First-principles data

Calculations on a Si dangling bond (backed by two Si and one O) with P in place of the Si near the interface of SiO2 on Si(001) (depth in Si = 1.3 Å, relative to interface 1) with r²SCAN (remark: one site in one model; shallow levels aren't counted) yield a most stable charge state over the full Si bandgap of 0.00 e. Calculations on CH<sub>3</sub>N(CH<sub>2</sub>)CHC(CH<sub>2</sub>)O on the (111) surface of copper with r2SCAN+rVV10//rev-vdW-DF2 (remark: the same calculation in rev-vdW-DF2 missed its lab check) yield a formation energy ΔE<sub>f</sub> with respect to gaseous CH<sub>4</sub>, H<sub>2</sub>O, NH<sub>3</sub> and H<sub>2</sub> of 6.63 eV. Calculations on Hdmpd adsorbed on Ru(10-11) (Hdmpd: 2,4-dimethyl-1,3-pentadiene) with rev-vdW-DF2 (remark: this method missed its lab check on binding energies) yield a harmonic Gibbs free energy of adsorption at 10 Pa and 200 °C of -1.33 eV, a harmonic Gibbs free energy of adsorption at 10 Pa and 300 °C of -1.02 eV and a harmonic Gibbs free energy of adsorption at 10 Pa and 400 °C of -0.72 eV. With CCSD(T)//ωB97X-D3(BJ), we obtain for the gas-phase ion-pair formation e⁻ + PhSH → C6H5S⁺ (SMILES [S]c1ccccc1) + H⁻ + e⁻ (parent molecule: benzenethiol) (remark: not checked against measurements; a ground state's spin is unsure; spin-contaminated) a 0 K thermochemical threshold energy of 11.10 eV. With HSE, we obtain for Cl on O's site next to a vacancy of O in monoclinic ZrO2 [P21/c] (in its lowest form at each charge) (remark: its two charges lie on unlike sites or axes; not checked against measurements) an E(+2/+1) - E<sub>VBM</sub> of 4.13 eV, a pressure coefficient of ε(+2/+1) − E<sub>V</sub> of 33 meV/GPa and a pressure derivative of the (+2/+1) level depth below the conduction-band minimum of -37 meV/GPa. With r2SCAN+rVV10, we obtain for Mg-doped rocksalt ZnO with 16.7% of the cation sites substituted (fully relaxed Zn<sub>40</sub>Mg<sub>8</sub>O<sub>48</sub> supercell, one special quasi-random structure) (remark: this method missed its lab check) an energy referenced to the wurtzite polymorph of 84.4 meV per formula unit. With rev-vdW-DF2, we obtain for CNH<sub>2</sub> adsorbed on NiAl(110) exposing both Al and Ni atoms a net adsorbate charge (Bader partitioning of the electron density) of -0.78 e, a work function shift on adsorption at 1 adsorbate per 0.94 nm² of -0.78 eV and an ω<sub>max</sub> of the adsorbate (harmonic) of 3496 cm⁻¹. With LAK on r2SCAN geometries, we obtain for a Ga atom (bonded to 4 O; 3.27 Å from the defect) at an O vacancy holding one H (charge +1; as H on metal; the missing O was bonded to 3 In and 1 Ga; nearest metals Ga at 1.9 Å, In at 2.2 Å, In at 2.4 Å, In at 2.6 Å and Ga at 3.6 Å) in InGaZnO<sub>4</sub> in the amorphous state (remark: such values missed their lab check; a learned potential made the glass) a nuclear quadrupole coupling constant C_Q of ⁷¹Ga of 12.6 MHz. With LDA on rescaled PBEsol geometries, we obtain for the (530) surface plane of MoSi<sub>2</sub> (moly disilicide) (C11b structure, unreconstructed, vicinal to (110)) (remark: not checked against measurements) a surface energy γ of 2.72 J m⁻². With optB88-vdW//r2SCAN+rVV10, we obtain for bis(tert-butylimido)bis(dimethylamido)molybdenum adsorbed on a full inhibitor layer of bis(dimethylamino)dimethylsilane (bound by SiMe2(NMe2)2 → SiC4H12N* + C2H6N*; 1.1 per nm²) on bare TiN(100) (1.78 nm² cell) (remark: not checked against measurements) an energy of molecular adsorption, with negative values meaning bound of -1.08 eV. Calculations on the band of the symmetric N-H stretch of weakly hydrogen-bonded NH2 bonded to Si (one mode per cell) at the reacting site after the step N-H* + MoO2Cl2 → N-MoO2Cl* + HCl on silicon (100)-(2×1) surface with one NH<sub>2</sub> group and one hydrogen atom per dimer and the groups lined up on one side of the row (1.2 nm² per periodic cell) with r2SCAN+rVV10 (remark: the product may have lower forms) yield a mean bond distance of the stretching bonds of 1.011 Å, a Cartesian interatomic force constant along the bond of 42.2 eV/Å² and a H-bond contact distance between H and O of 2.32 Å. Calculations on gaseous Mo(PhEt)(CO)2 (name: dicarbonyl(ethylbenzene)molybdenum) with r2SCAN-D4//ωB97X-D3(BJ) (remark: not checked against measurements) yield an ionisation energy (vertical) of 6.98 eV, an IP_ad of 6.78 eV, an electron affinity (vertical) of 1.07 eV, an adiabatic electron affinity EA_ad of 1.35 eV and an anion vertical detachment energy of 1.48 eV. Calculations on the band of the antisymmetric C-H stretch of CH3 bonded to C (6 modes per cell) at the reacting site after the step Ge-H* + Hf(NEtMe)4 → Ge-Hf(NEtMe)3* + HNEtMe on H-passivated Ge(100)-2×1 surface made up of H–Ge–Ge–H dimers (1.3 nm² per periodic cell) with r2SCAN+rVV10 (remark: not checked against measurements; this method's intensities are noisy on Si and Ge, and weak ones by twofold or more; the product may have lower forms) yield a per-cell infrared absorption intensity for light polarized normal to the surface of 46 km/mol. With B2GP-PLYP-D3(BJ)//ωB97X-D3(BJ), we obtain for the gas-phase dissociative ionization e⁻ + HNiPr2 → CH3CHNHCH(CH3)2 + CH3⁺ + 2 e⁻ (parent molecule: diisopropylamine) (remark: this method's mean absolute error is over its lab check's limit) a 0 K thermochemical threshold energy of 13.07 eV. With PBEsol ΔSCF on r2SCAN geometries, we obtain for an arsenic atom occupying a hafnium lattice site (AsHf) in monoclinic hafnium dioxide [P2<sub>1</sub>/c] (charge -1, atom: O with 3 Hf at 2.08 to 2.13 Å and 1 As at 2.60 Å, 2.6 Å from the defect) (remark: such values missed their lab check) an O 1s XPS chemical shift vs. the equivalent site in the defect-free crystal of -0.83 eV and an O 1s XPS chemical shift vs. the mean of all oxygen sites in the defect-free crystal of -0.59 eV. With HSE, we obtain for an yttrium atom occupying a silicon lattice site (YSi) in beta-trisilicon tetranitride [P6<sub>3</sub>/m] (charge +1, spin 1, about Cs symmetry, nucleus: Si with 4 N at 1.70 to 1.78 Å, 1.78 Å from the atom with the most spin) a Voronoi atomic spin population ρ of -0.003 electrons, a local s-channel spin population (PAW-sphere projection) of -0.005 electrons, an atomic p spin population ρ<sub>p</sub> (PAW sphere) of -0.012 electrons and a d-orbital spin population in the atom's PAW sphere of 0.008 electrons.